{"compound": "NH3 adlayer/TiSi(210) (Si-terminated, b < c < a)", "system": "slab cell with a surface area of 0.97 nm²", "method": "rev-vdW-DF2", "remark": "not checked against measurements", "mean adsorption energy per adsorbate (negative if bound) (7.2 per nm²) [eV]": -0.61, "mean adsorption energy per adsorbate (negative if bound) (8.2 per nm²) [eV]": -0.53}
{"compound": "interstitial H near the interface of Si3N4 on the polar faces of Al0.25Ga0.75N", "system": "5.8 Å into Al0.25Ga0.75N from interface 2, N face (000-1) of Al0.25Ga0.75N against Si3N4, bonded to 1 N at charge +1 and to 3 Al at charge -1", "method": "HISS", "remark": "one site in one model; shallow levels aren't counted; its depth differs with its charge", "stable charge with the Fermi level at the VBM of Al0.25Ga0.75N [e]": 1, "stable charge with the Fermi level at the CBM of Al0.25Ga0.75N [e]": -1}
{"compound": "silicon (100) surface, 2×1 dimer reconstruction, with one hydrogen atom on each dimer atom", "system": "reaction Ru(tmm)(CO)3 → Ru(tmm)(CO)2* + CO (Ru(tmm)(CO)3 = tricarbonyl(trimethylenemethane)ruthenium), in-plane cell area 1.18 nm²", "method": "optB88-vdW//r²SCAN+rVV10", "remark": "not checked against measurements", "reaction energy (from the separated reactants to the adsorbed products) [eV]": 0.24, "reaction energy (from the separated reactants to the separated products) [eV]": 0.48, "desorption energy of the gaseous product [eV]": 0.24}
{"compound": "0.5 ML O(3-fold hollow)/Mo(110)-(2×1)", "system": "Cl atom (bonded to Si, and to Mo of the surface) of intact adsorbed SiMe3Cl, adsorbate coverage of 0.89 per nm²", "method": "PBEsol ΔSCF on r²SCAN+rVV10 geometries", "remark": "its lab check passed, but had no case like this; at best metastable, as a reacted form is lower", "core-level Cl 2p3/2 binding energy (from the Fermi level, calibrated to one measured line) [eV]": 199.67}